DFT results

Formula, System, Method, Remark, Water coverage [H2O per nm²]
the (101) surface of monoclinic (P21/c) HfO2, "with water at a chemical potential of -1.0 eV from a free molecule's energy at 0 K, lowest termination found", r2SCAN+rVV10, not checked against measurements, 4.9